formula, space group, system, functional, remark, result
orthorhombic dimolybdenum carbide, Pbcn, "vacancy-assisted palladium migration, on Mo's site, paired with a vacancy of Mo, axes a < c < b, rich limits set by the pure elements or spontaneous vacancies, ignoring other compounds", DFT-r2SCAN, this method missed its lab check; diffusion in real samples may be far faster, activation energy for diffusion including vacancy formation in the molybdenum-rich limit 4.91 eV; activation energy for diffusion including vacancy formation in the carbon-rich limit 4.65 eV
homogeneous gas reaction in which WH2(CH3)4 and SiH4 swap ligands to yield WH3(CH3)3 and SiH3CH3, -, -, PW6B95-D3(BJ)//ωB97X-D3(BJ), "not checked against measurements; part of the path wasn't followed, so the barrier may be higher", activation enthalpy at 298 K relative to the separated reactants on the singlet surface 31.9 kJ/mol
non-crystalline In-Zn oxide of metal composition In:Zn = 1:5, -, "O atom (bonded to 1 In and 3 Zn; 3.47 Å from the defect) at interstitial H (charge +1; as a hydroxyl; nearest metals Zn at 2.2 Å, Zn at 2.4 Å, Zn at 2.5 Å, Zn at 2.6 Å and Zn at 3.0 Å)", DFT-r2SCAN, "not checked against measurements; a learned potential made the glass; includes a lasting rearrangement of the glass; without the cell's charged background, about 0.2 eV higher per unit of positive charge; with the core hole its sign may differ", O 1s BE shift (initial state only) vs. mean O BE of the defect-free film 0.40 eV; defect-induced initial-state shift in the O 1s binding energy of the same atom 0.27 eV
non-crystalline In-Zn oxide of metal composition In:Zn = 1:1, -, "O atom (bonded to 2 In and 2 Zn; 2.72 Å from the defect) at an O vacancy (charge +2; the missing O was bonded to 4 In; nearest metals In at 2.3 Å, In at 2.5 Å, In at 2.7 Å, In at 2.8 Å and Zn at 3.1 Å)", LAK on r²SCAN geometries, such values missed their lab check; a learned potential made the glass; includes a lasting rearrangement of the glass, ¹⁷O quadrupolar coupling constant C_Q 1.53 MHz
clean a-Al2O3 slab, -, "surface Al atom (bonded to 5 O; 2.4 Å below the adsorbate-free surface's top heavy atom) beside intact adsorbed acetic acid, coverage 0.90 per nm²", PBEsol ΔSCF on r²SCAN+rVV10 geometries, "one small patch, and a learned potential made the glass; at best metastable, as a reacted form is lower", Al 2p3/2 CLS relative to the substrate component 0.18 eV
cubic carbon, Fd-3m, "B_C-Mg_C associate, charge 0, spin 1/2, about Cs symmetry, nucleus: C with 3 C at 1.48 to 1.50 Å and 1 Mg at 1.92 Å, with the most spin", r²SCAN on HSE06 geometries, -, N↑ − N↓ in the atom's Voronoi cell 0.435 electrons
the aqueous cleavage of the Ge-O bond of Ge(OH)3-OSiH3 (a cluster model of SiGe's oxide) by HF2⁻, -, "1 further explicit water, etchant at 1 mol/L, associative path", DLPNO-CCSD(T)/CBS//B3LYP-D4 plus ωB97M-V/SMD solvation, this method missed its lab check; with so few waters the barrier may be far off, "overall free-energy barrier ΔG‡ (25 °C, largest climb from the reactants or any earlier minimum) 34.1 kJ/mol; log₁₀(k_TST/s⁻¹) per bond (25 °C, [etchant] = 1 M) 6.8"
non-crystalline In-Ga oxide of metal composition In:Ga = 3:1, -, "In atom (bonded to 6 O; 3.91 Å from the defect) at an O vacancy (charge 0; the missing O was bonded to 3 In and 1 Ga; nearest metals In at 1.5 Å, In at 2.4 Å, Ga at 2.5 Å, In at 2.6 Å and In at 2.8 Å)", DFT-r2SCAN, not checked against measurements; a learned potential made the glass; it may ionize in a larger cell; includes a lasting rearrangement of the glass; with the core hole its sign may differ, In 1s BE shift (initial state only) vs. mean In BE of the defect-free film 0.17 eV; defect-induced initial-state shift in the In 1s binding energy of the same atom 0.03 eV
cubic boron arsenide, F-43m, "in uniaxial strain normal to (100), lateral lattice held", DFT-r2SCAN, -, stored elastic energy at 18% elongation 338.5 meV/atom; stored elastic energy at 21% elongation 446.8 meV/atom; stored elastic energy at 24% elongation 565.1 meV/atom; stored elastic energy at 27% elongation 690.6 meV/atom; stored elastic energy at 30% elongation 820.5 meV/atom; stored elastic energy at 33% elongation 952.5 meV/atom
magnesium oxide, -, "B_Mg-Ga_Mg associate, charge 0, Cs symmetry", RPBE at r²SCAN's lattice, -, average distance between the defect B atom and 2 neighboring O atoms 1.389 Å
glassy GeSe, -, "reaction Ge-Ge + H2 → Ge-H + H-Ge of one molecule with one Ge-Ge bond, at one 2.55 Å bond picked as typical, with the attacked Ge bonded to 2 Se and 2 Ge, and the leaving Ge to 3 Se and 1 Ge at angles of 105°, 115° and 132° to the bond", r²SCAN on r²SCAN+rVV10 geometries, not checked against measurements; a learned potential made the glass; includes a lasting rearrangement of the glass, energy of the molecular precursor state relative to the gas-phase molecule plus the empty glass 0.57 eV
"barium and niobium co-doped o-HfO2 (Pbcn), dopant contents 3.12% Ba and 6.25% Nb of cation sites", -, "stress-free, one quasi-random Hf29Nb2BaO64 cell", r²SCAN+rVV10, -, crystal volume per cation-sublattice site 36.52 Å^3
t-phase Hf0.5Zr0.5O2 (P42/nmc) with 3.12% Sr (cation-site basis) and 1.56% compensating O vacancies (O-site basis), -, "clamped to the polar phase's (111) plane at +2% biaxial strain, in its own lowest orientation, one quasi-random Zr16Hf15SrO63 cell", DFT-PBEsol, "the same calculation in r2SCAN+rVV10 missed its lab check; the tetragonal cell is distorted, and is tetragonal only on average", film energy relative to the polar orthorhombic phase (Pca2_1) film 17.8 meV per formula unit
the aqueous cleavage of the Ta-O bond of TaO(OH)2-OTaO(OH)2 (a cluster model of Ta2O5) by H2PO4⁻, -, "3 further explicit waters, etchant at 1 mol/L, a path on which the metal first binds the new group", ωB97M-V/SMD//B3LYP-D4, "this method missed its lab check; includes the metal's uptake of water; the metal may hold too few waters; forms with a further bridge, which can be much lower, were left out", product complex (PC) electronic energy relative to infinitely separated reactants -155.1 kJ/mol
initially clean monoclinic HfO2(-111) with 5.3 S per nm² substituted for O, -, "recoil ejection of HfS3 from the surface, kick along the outward normal to the group HfS3 as a whole with ligands that it shared with its neighbours, which has 3 Hf-O and 5 S-Hf bonds to the surface and whose Hf lies 1.44 Å below the highest atom, 1.31 nm² cell at 0 K, one trajectory after a recoil of 17.5 eV, the departing fragment being the kicked atoms with any ligands that hung on them, less any that have broken away", r²SCAN molecular dynamics, -, m_sph of the departing fragment at t = 15.54 fs 0.00 μB; m_sph of the departing fragment at t = 34.06 fs 0.00 μB; m_sph of the departing fragment at t = 53.74 fs 0.00 μB; m_sph of the departing fragment at t = 77.72 fs 0.00 μB; m_sph of the departing fragment at t = 107.72 fs 0.00 μB; m_sph of the departing fragment at t = 137.72 fs 0.00 μB
h-boron nitride, -, "Si_B-V_B associate, at the measured lattice, charge -3, spin 1/2, about C1 symmetry, nucleus: N with 2 B at 1.41 to 1.45 Å and 1 Si at 1.71 Å, 1.71 Å from the atom with the most spin", PBEsol on HSE06 geometries, -, isotropic hyperfine parameter A_iso of ¹⁴N 3.88 MHz; ¹⁴N anisotropic hyperfine constant b (A∥ = a + 2b) 1.69 MHz; N↑ − N↓ in the atom's Voronoi cell 0.031 electrons
"Si0.5Ge0.5(100)-(2×1), with one Cl on each dimer atom", -, "etch step Cl2(g) → 2 Cl (together on the site's own Si), with the surface's Ge-Si (the named bond) and Si-Cl parted, and Ge-Cl formed (the first reaction of Cl2 near the Si-Ge back bond of (*Ge)(*Si)SiCl2; once the site has reacted with 1 Cl2), 1.22 nm² cell", transition-state theory on HSE06-D3(BJ)//r²SCAN+rVV10 with a ωB97M-V cluster correction, r2SCAN+rVV10 missed its lab check on barriers; a higher saddle may lie on the way; another bond may react more easily; includes the strain of a crowded layer; one random arrangement of the alloy, "log10 of the reaction rate per free site (s⁻¹) from the gas at 1 Torr and 25 °C -14.7; log10 of the reaction rate per free site (s⁻¹) from the gas at 1 Torr and 250 °C -7.3; log10 of the reaction rate per free site (s⁻¹) from the gas at 1 Torr and 600 °C -3.3; base-10 logarithm of the forward rate constant in s⁻¹ at 25 °C, with the adsorbed state as the initial state -8.2; base-10 logarithm of the forward rate constant in s⁻¹ at 250 °C, with the adsorbed state as the initial state 0.3"
amorphous In-Ga-Zn-O (In:Ga:Zn = 1:3:6), -, "Zn atom (neighbours O at 1.86, 1.95, 1.96 and 2.25 Å; nearest metal Ga at 2.75 Å), defect-free, quenched sample 8", DFT-r2SCAN, not checked against measurements; a learned potential made the glass, Zn 1s BE shift (initial state only) vs. mean Zn BE of the defect-free film -0.22 eV
fivefold-coordinated site on ScF3(100), -, "ligand transfer F* + SiCl4 → Cl* + SiFCl3, which hands Cl to a top Sc atom (originally bonded to 5 F), 1.62 nm² cell", transition-state theory on RPBE//r²SCAN+rVV10, r2SCAN+rVV10 missed its lab check on barriers; this method's largest rise lies between other states, log10 of the reaction rate per free site (s⁻¹) from the gas at 1 Torr and 150 °C -9.5; log10 of the reaction rate per free site (s⁻¹) from the gas at 1 Torr and 250 °C -7.6; log10 of the reaction rate per free site (s⁻¹) from the gas at 1 Torr and 350 °C -6.3
bare rutile TiO2(110), -, "surface O atom (bonded to H and 2 Ti; donating an H bond to N; level with the adsorbate-free surface's top heavy atom) beside the adsorbed product of the step NH3 → NH2* + H* (NH3 dissociates at a bond to H), coverage 0.87 per nm²", PBEsol ΔSCF on r²SCAN+rVV10 geometries, the product may have lower forms, "E_B(O 1s) (adsorbate-free surface E_vac = 0, calibrated to one experimental line) 536.86 eV; O 1s CLS relative to the substrate component 0.75 eV"
(101)-oriented alpha-cristobalite SiO2 with 4.9 Q3 Si-OH surface sites per nm², -, "band of the O-H stretch of weakly hydrogen-bonded OH bonded to Si (the lower in wavenumber of 2 such; 3 modes per cell) at the reacting site before the step O-H* + Hf(OMe)4 → O-Hf(OMe)3* + MeOH, 1.6 nm² cell", DFT-PBEsol, -, bond length averaged over the stretching bonds 0.985 Å
orthorhombic silicon carbodiimide nitride, Aea2, Co_i, DFT-HSE06, a lower state may be missing; this method missed its lab check on levels, "0–0 transition energy for hole capture starting from charge state 0 3.63 eV; lattice reorganization energy λ (h⁺ capture, initial q = 0) 2.38 eV; luminescence band maximum for radiative capture of a hole by the defect with charge 0 1.24 eV; free-to-bound emission linewidth at 300 K (hole capture in charge state 0) 1.00 eV"
abstraction reaction HfF4 + SiCl3 → HfF3 + SiCl3F in the gas phase, -, -, transition-state theory with Eckart tunneling on ωB97M-V//ωB97X-D3(BJ), "not checked against measurements; part of the path wasn't followed, so the barrier may be higher; strong spin-orbit coupling is left out", log10 of the high-pressure-limit rate constant (cm³ molecule⁻¹ s⁻¹) at 100 °C -16.5; log10 of the high-pressure-limit rate constant (cm³ molecule⁻¹ s⁻¹) at 200 °C -16.1; log10 of the high-pressure-limit rate constant (cm³ molecule⁻¹ s⁻¹) at 300 °C -15.9; log10 of the high-pressure-limit rate constant (cm³ molecule⁻¹ s⁻¹) at 400 °C -15.6
"(La, Al) co-doped Ruddlesden-Popper Sr5Ti4O13 (2 La on Sr sites and 2 Al on Ti sites per 2 formula units)", -, "lowest arrangement found, stress-free, space group P-1, the ideal Ruddlesden-Popper cell's axes a ≤ b", PBEsol on r²SCAN+rVV10 geometries, not checked against measurements; its symmetry isn't settled, average Born effective charge of Ti along the a axis 6.53 e; mean titanium dynamical effective charge along the b axis 6.53 e; average Born effective charge of Ti along the c axis 5.74 e; average Born effective charge of Al along the a axis 3.78 e; mean aluminum dynamical effective charge along the b axis 3.78 e; average Born effective charge of Al along the c axis 3.68 e
glassy TiSi2O6, -, "one CO molecule, at one cell's bottleneck, in a ring of 3 Ti, 3 Si and 6 O atoms, centred 2.06 Å from the nearest atom of the undisturbed glass, closest contact C to O 2.52 Å", rev-vdW-DF2 on r²SCAN+rVV10 geometries, not checked against measurements; a learned potential made the glass, "activation energy of permeability (peak of the lowest-barrier path across the glass, gas-phase reference) 1.16 eV; diffusion barrier (highest point on the lowest-barrier path through the glass, relative to the lowest-energy site) 1.43 eV"
amorphous In-Ga-Zn-O (In:Ga:Zn = 2:1:3), -, "In atom (bonded to 5 O; to 6 O without the defect; 2.49 Å from the defect) at an O vacancy with one H 3.7 Å away (charge +1; as H on metal; the missing O was bonded to 3 In and 2 Zn; the metals nearest to the vacant site are Zn at 2.2 Å, In at 2.2 Å, In at 2.3 Å, In at 2.5 Å and Zn at 2.5 Å)", HSE06 on r²SCAN geometries, "such values missed their lab check, which had only other elements; a learned potential made the glass", ¹¹⁵In nuclear quadrupole coupling constant (C_Q) -234 MHz
diffusion of the pair of substitutional Mn and a vacancy on Al sites along the Σ5 (310)[001] symmetric tilt grain boundary in CsCl-type IrAl, -, -, DFT-PBEsol, not checked against measurements; a path might leave an antisite behind, "ΔE_m ([1-30]) 4.27 eV; lowest activation energy for migration along the boundary minus that in the bulk -1.99 eV; migration barrier in the easiest direction minus the bulk's, plus the segregation energy -1.53 eV"
tetragonal hafnium silicate, I41/amd, "Al_Si-B_Si associate, charge -1, spin 1/2, about Cs symmetry, nucleus: Al with 4 O at 1.72 to 1.73 Å, part of the defect, 3.2 Å from the atom with the most spin", PBEsol on HSE06 geometries, the isotropic part lacks core polarization, isotropic component of the aluminum-27 hyperfine interaction -3.19 MHz; ²⁷Al dipolar hyperfine coupling b (A_∥ = a_iso + 2b) 0.32 MHz
reaction Hf(CH3O)(MeCp)2(NH2)* → Hf(MeCp)2(NH2)* + CH3O* on Hf/N-terminated HfN(100), -, -, harmonic transition-state theory on r²SCAN+rVV10//rev-vdW-DF2, the same calculation in rev-vdW-DF2 missed its lab check on barriers, "log10(k_1/s⁻¹), forward step, T = 200 °C -1.1; log10(k_1/s⁻¹), forward step, T = 300 °C 1.3; log10(k_1/s⁻¹), forward step, T = 400 °C 2.9; log10 of the reverse rate constant in s⁻¹ at 300 °C, per site at unit coverages 3.2"
bare Ir(111) surface, -, "C atom (bonded to H and 2 C, and to Ir of the surface; C-C 1.44 to 1.48 Å, C-surface Ir 2.23 Å) of intact adsorbed RuCp2, coverage 0.98 per nm²", r²SCAN ΔSCF on r²SCAN+rVV10 geometries, "its lab check passed, but had no case like this; partly dissociated, with a bond stretched by over 18%; at best metastable, as a reacted form is lower", "C 1s binding energy (referenced to the Fermi level, calibrated to one measured line) 284.18 eV"
Mo deposition via MoCl5(g) + 5/6 Al(CH3)3(g) → Mo(s) + 5/6 AlCl3(g) + 5/2 CH3Cl(g), -, -, rev-vdW-DF2, "this method missed its lab check, putting depositions too far uphill", "electronic energy change of the reaction, ΔE -1.39 eV; free energy change of the reaction at 200 °C, 1 bar of each gas -2.06 eV; free energy change of the reaction at 300 °C, 1 bar of each gas -2.20 eV; free energy change of the reaction at 400 °C, 1 bar of each gas -2.34 eV"
gaseous Co(CO)2(NO)(NMe3), -, name: dicarbonyl(nitrosyl)(trimethylamine)cobalt, ωB97X-D3(BJ), -, N–Co–N interatomic angle 110 °